r2SCAN run on monoclinic CoNbPt₆ [C2/m] finished: ωp = 3.41 eV, RMS Fermi velocity = 3.20 ×10⁵ m/s, resistivity–mean free path product (ρλ) = 15.7 ×10⁻¹⁶ Ω m², ħω_p,min = 3.31 eV, maximum Drude plasma frequency = 3.56 eV, ρλ product along the best axis = 14.6 ×10⁻¹⁶ Ω m²
r2SCAN run on monoclinic Ba₄O₁₀Rh₃ [P2₁/c] finished: N_5d(EF) of Ba in states/(eV·Ba atom) = 0.037, N_4d(EF) of Rh in states/(eV·Rh atom) = 0.74, N_2p(EF) of O in states/(eV·O atom) = 0.19
r2SCAN run on Sr2Ir2O7 [Fd-3m] finished: magnetic moment = 0.1 Bohr magnetons per atom
r²SCAN+rVV10 shifted to the HSE06 gap run on tetragonal Cd₃HgTe₄ [I-42m] finished: refractive index n (λ → ∞) = 2.85, optical dielectric constant = 8.15, 589 nm refractive index = 3.18, double refraction at long wavelengths = 0.003, birefringence Δn at 589 nm = 0.010, direct absorption onset at α = 1 μm⁻¹ = 1.18 eV
r2SCAN run on monoclinic Al₂O₇Si₂ [C2/m] finished: incompressibility = 195 GPa
r2SCAN run on CuAgAu4 [Cmmm] finished: Cu–Au nearest-neighbor distance = 2.77 Å, Ag–Au nearest-neighbor distance = 2.78 Å
r2SCAN run on KGdW2O8 [C2/c] finished: C11 = 132 GPa, C12 = 63.2 GPa, C13 = 74.9 GPa, C22 = 170 GPa, C23 = 88.8 GPa, C33 = 162 GPa
r²SCAN+rVV10 run on monoclinic C₃H₆O₂ [P2₁/c] finished: C46 = 1.4 GPa